{"formula": "clean (0001) surface of cobalt", "case": "Co(CO)3(NO) adsorbed, 0.84 nm² periodic slab model", "xc": "r2SCAN+rVV10", "change in surface dipole moment per simulation cell upon adsorption (positive when its positive end faces outward) [e Å]": -0.22, "work function change ΔΦ on adsorption [eV]": 0.48, "zero-point energy (ZPE) contribution to the adsorption energy [eV]": -0.07, "harmonic entropy change of adsorption, ΔS_ads(250 °C, 1 bar) [J/(mol K)]": -203}
{"formula": "OH-terminated amorphous HfO2 (6.7 OH nm⁻²)", "case": "tris(methylcyclopentadienyl)yttrium adsorbed, 1.19 nm² periodic slab model", "xc": "r2SCAN+rVV10", "remark": "crowded by its periodic images; one patch of a glass that a learned potential made", "change in surface dipole moment per simulation cell upon adsorption (positive when its positive end faces outward) [e Å]": -0.41, "zero-point energy (ZPE) contribution to the adsorption energy [eV]": 0.06, "harmonic entropy change of adsorption, ΔS_ads(250 °C, 1 bar) [J/(mol K)]": -226}